First-principles data

According to RPBE ΔSCF on r2SCAN+rVV10 geometries, a surface Mo atom (bonded to 10 Mo, and to N and Ti of the adsorbate; 0.2 Å above the adsorbate-free surface's top heavy atom) beside intact adsorbed Ti(NMe2)4 on clean Mo(110) (at a coverage of 0.89/nm²) (remark: its lab check passed, but had no case like this) has a Mo 3d5/2 core-level binding energy relative to EF (calibrated against one experimental peak) of 227.72 eV and a Mo 3d5/2 core-level shift with respect to the substrate line of -0.18 eV.